Calculated properties

r2SCAN gives a neutral vacancy on the nickel sublattice (V(Ni)) (site 2 of 4) in Ni3PdN (space group Cm) (periodic cell with 30 atoms) (remark: doubtful: the average over energy may be far from the value at the Fermi level itself, and can even change the other way) a density of states within about 0.4 eV of the Fermi level of 0.941 states/eV per atom. PET-OMat-S (machine-learned potential) gives a neutral tellurium antisite on the sulfur site (Te(S)) (site 3 of 4) in ordered PtS0.8Se0.6Te0.6 (space group P3m1) (pure-element reservoirs, 45-atom supercell) (remark: doubtful: it includes the strain energy of another functional's geometry) a formation energy of -0.19 eV. HSEsol gives CrHf2N3 (space group I4/mmm) a theoretical band gap of 0.00 eV. PBEsol predicts that Cl substituting for Te (site 3 of 3) in Hg5SSeTe3 (space group Cm) (1 in 9) has a substitution energy of -0.41 eV.